rev-vdW-DF2 gives C49 HfSi2 [Cmcm] a shortest Hf-Si distance of 2.695 Å and a shortest Si-Si distance of 2.419 Å.